DFT results

compound	symmetry	case	method	remark	result
ZB gallium arsenide	-	Ga vacancy adjacent to an As-on-Ga antisite defect, net spin 1 μB at charge 0 and 0 μB at charge -1	r2SCAN meta-GGA	depends on the cell's size; such barriers missed their lab check, and real ones can be far lower	Marcus barrier height for electron trapping at the defect with charge 0 1.38 eV; nonradiative hole capture barrier in the Marcus approximation, charge state -1 before capture 0.04 eV
cubic indium oxide	-	H in an interstitial position adjacent to a C-on-O substitution, net spin 0 μB at charge +3 and 1 μB at charge +2, in a metastable form at charge +3	DD-r2SCAN	it has rearranged away from the named sites; one charge is never the lowest (negative U); such barriers missed their lab check, and real ones can be far lower	Marcus barrier height for electron trapping at the defect with charge +3 0.05 eV
magnesium oxide	Fm-3m	Ti-on-Mg substitution, net spin 1 μB at charge +1 and 2 μB at charge 0	r2SCAN meta-GGA	the carrier changes its orbital on the way; such barriers missed their lab check, and real ones can be far lower	Marcus barrier height for electron trapping at the defect with charge +1 0.01 eV; nonradiative hole capture barrier in the Marcus approximation, charge state 0 before capture 1.77 eV
monoclinic HfO2	P21/c	N on O's site next to N on O's site, on the O site with 3 Hf neighbours at a mean 2.08 Å and the O site with 3 Hf neighbours at a mean 2.08 Å, net spin 1 μB at charge +1 and 0 μB at charge 0	HSE06 hybrid DFT	it has rearranged away from the named sites; one charge is never the lowest (negative U); the host also self-traps holes; such barriers missed their lab check, and real ones can be far lower	nonradiative hole capture barrier in the Marcus approximation, charge state 0 before capture 0.46 eV
4H-silicon carbide	-	H in an interstitial position adjacent to an O-on-C substitution, on the quasi-cubic site of C, net spin 0 μB at charge +1 and 1 μB at charge 0, in a metastable form at charge +1	HISS	the carrier changes its orbital on the way; such barriers missed their lab check, and real ones can be far lower	Marcus barrier height for electron trapping at the defect with charge +1 0.00 eV
tetragonal SrTiO3	I4/mcm	Ru on Ti's site, net spin 3 μB at charge +1 and 2 μB at charge 0	r2SCAN meta-GGA	depends on the cell's size; may include a distortion of the host itself; such barriers missed their lab check, and real ones can be far lower	Marcus barrier height for electron trapping at the defect with charge +1 0.00 eV; ΔEb for hole capture, q = 0 (classical, from potential energy curves along the configuration coordinate) 0.18 eV; nonradiative hole capture barrier in the Marcus approximation, charge state 0 before capture 0.18 eV